r2SCAN run on Au (gold) (Fm-3m, No. 225), one carbon atom captured by a single vacancy, C coordinated by 5 Au, vacancy formation energy included, C referenced to diamond (remark: not checked against measurements) finished: solution energy without ZPE correction = 4.54 eV